Within DFT (PBE), the PdNiSi2 (100) surface (No. 31) (5.1-Å-thick slab) is found to have an average nearest-neighbor distance of 2.300 angstrom, a film thickness (nucleus to nucleus) of 3.433 angstrom and a minimum distance between any two atoms of 2.246 angstrom.
Within DFT (PBEsol), the (111) surface of RuGe2 (Fm-3m) (16.9 Å film) is found to have an average nearest-neighbor distance of 2.513 angstrom, a film thickness (nucleus to nucleus) of 14.94 angstrom and a minimum distance between any two atoms of 2.490 angstrom.
Within DFT (PBE), the PdCu5 (100) surface (No. 12) (6.3-Å-thick slab) is found to have an average nearest-neighbor distance of 2.570 angstrom, a film thickness (nucleus to nucleus) of 4.309 angstrom and a minimum distance between any two atoms of 2.560 angstrom.
Within DFT (PBEsol), the PtCuO2 (110) surface (No. 53) (6.6-Å-thick slab) is found to have an average nearest-neighbor distance of 1.917 angstrom, a film thickness (nucleus to nucleus) of 4.851 angstrom and a minimum distance between any two atoms of 1.844 angstrom.
Within DFT (PBEsol), the (010) surface of Ga2AlSbAs2 (Imm2) (8.3 Å film) is found to have an average nearest-neighbor distance of 2.486 angstrom, a film thickness (nucleus to nucleus) of 6.834 angstrom and a minimum distance between any two atoms of 2.437 angstrom.
A (0001) film of Pb (about 12 Å thick, with Cd for the outermost Pb) was studied in DFT (PBEsol), where its average nearest-neighbor distance equals 3.342 angstrom, its thickness t measured between outermost atomic centres equals 8.162 angstrom and its separation between a replacement atom and the closest atom in the rest of the thin film equals 3.342 angstrom.
Within DFT (PBE), the Y2ScNbO7 (010) surface (No. 8) (4.8-Å-thick slab) is found to have an average nearest-neighbor distance of 1.950 angstrom, a film thickness (nucleus to nucleus) of 3.389 angstrom and a minimum distance between any two atoms of 1.813 angstrom.
A sheet of InGaSe2 (P63mc) (4 layers) was studied in PBE+D3(BJ), where its average nearest-neighbor distance equals 2.572 angstrom, its thickness t measured between outermost atomic centres equals 29.67 angstrom and its mean interlayer distance equals 8.183 angstrom.
the chalcopyrite CuAlTe2 (110) surface (6.4-Å-thick slab) was studied in DFT (PBEsol), where its average nearest-neighbor distance equals 2.549 angstrom, its film thickness (nucleus to nucleus) equals 4.884 angstrom and its minimum distance between any two atoms equals 2.514 angstrom.
Within DFT (PBEsol), the Mn2ZnAl (110) surface (No. 123) (3.8-Å-thick slab) is found to have an average nearest-neighbor distance of 2.563 angstrom, a film thickness (nucleus to nucleus) of 2.136 angstrom and a minimum distance between any two atoms of 2.558 angstrom.
Within DFT (PBEsol), the PbSbAsO6 (11-20) surface (No. 149) (5.1-Å-thick slab) is found to have an average nearest-neighbor distance of 1.870 angstrom, a film thickness (nucleus to nucleus) of 4.145 angstrom and a minimum distance between any two atoms of 1.675 angstrom.
Within DFT (PBE), a (001)-oriented film of Rh (~12 Å thick, outermost Rh replaced by Pd) is found to have an average nearest-neighbor distance of 2.688 angstrom, a thickness t measured between outermost atomic centres of 9.611 angstrom and a separation between a replacement atom and the closest atom in the rest of the thin film of 2.742 angstrom.
Within DFT (PBE), the (010) surface of PtNiGeSi (P21/m) (3.6 Å film) is found to have an average nearest-neighbor distance of 2.293 angstrom, a film thickness (nucleus to nucleus) of 3.202 angstrom and a minimum distance between any two atoms of 2.212 angstrom.
the LaPd2As2 (100) surface (No. 139) (10.6-Å-thick slab) was studied in DFT (LDA), where its average nearest-neighbor distance equals 2.582 angstrom, its film thickness (nucleus to nucleus) equals 8.935 angstrom and its minimum distance between any two atoms equals 2.423 angstrom.
the Ti2VN3 (001) surface (No. 139) (6.3-Å-thick slab) was studied in DFT (r2SCAN), where its average nearest-neighbor distance equals 2.029 angstrom, its film thickness (nucleus to nucleus) equals 4.337 angstrom and its minimum distance between any two atoms equals 1.955 angstrom.
Within DFT (PBEsol), the HfMoSi (001) surface (No. 62) (4.1-Å-thick slab) is found to have an average nearest-neighbor distance of 2.569 angstrom, a film thickness (nucleus to nucleus) of 2.401 angstrom and a minimum distance between any two atoms of 2.487 angstrom.
the TiPtSi2 (100) surface (No. 31) (4.0-Å-thick slab) was studied in DFT (r2SCAN), where its average nearest-neighbor distance equals 2.448 angstrom, its film thickness (nucleus to nucleus) equals 2.286 angstrom and its minimum distance between any two atoms equals 2.409 angstrom.
Within DFT (PBE), the SnSiO4 (100) surface (No. 4) (9.3-Å-thick slab) is found to have an average nearest-neighbor distance of 1.701 angstrom, a film thickness (nucleus to nucleus) of 7.117 angstrom and a minimum distance between any two atoms of 1.613 angstrom.
The (010) surface of Fe2SbAsS2 (P-1) (10.8 Å film) was studied in DFT (PBEsol) (remark: doubtful), where its average nearest-neighbor distance equals 2.227 angstrom, its film thickness (nucleus to nucleus) equals 9.261 angstrom and its minimum distance between any two atoms equals 2.120 angstrom.
Within DFT (PBE), the RbLuSe2 (11-20) surface (No. 166) (8.3-Å-thick slab) is found to have an average nearest-neighbor distance of 2.900 angstrom, a film thickness (nucleus to nucleus) of 7.030 angstrom and a minimum distance between any two atoms of 2.661 angstrom.
The (11-20) surface of Cd4HgTe5 (R3m) (9.2 Å film) was studied in DFT (PBEsol), where its average nearest-neighbor distance equals 2.768 angstrom, its film thickness (nucleus to nucleus) equals 7.463 angstrom and its minimum distance between any two atoms equals 2.759 angstrom.
Within DFT (PBE), the (11-20) surface of B4N2AsP (R3m) (7.4 Å film) is found to have an average nearest-neighbor distance of 1.646 angstrom, a film thickness (nucleus to nucleus) of 7.033 angstrom and a minimum distance between any two atoms of 1.475 angstrom.
the HfTaC2 (110) surface (No. 123) (6.8-Å-thick slab) was studied in DFT (PBEsol), where its average nearest-neighbor distance equals 2.204 angstrom, its film thickness (nucleus to nucleus) equals 4.586 angstrom and its minimum distance between any two atoms equals 2.087 angstrom.
the GaBN2 (11-20) surface (No. 156) (5.7-Å-thick slab) was studied in DFT (r2SCAN), where its average nearest-neighbor distance equals 1.555 angstrom, its film thickness (nucleus to nucleus) equals 4.754 angstrom and its minimum distance between any two atoms equals 1.446 angstrom.